Computed values

1. Ca2Ga1.786Al0.214O5 (Ima2), random alloy: r²SCAN E_form -2.71 eV per atom
2. CuAlTeSe (I-42d, no. 122), random alloy: r2SCAN+rVV10 E_form -0.55 eV per atom
3. Ca0.625Sr0.375SnO3 (Pnma), random alloy: r²SCAN E_form -2.48 eV per atom
4. In2NpBr4F2 (C2/m, no. 12): r2SCAN+rVV10 E_form -1.84 eV per atom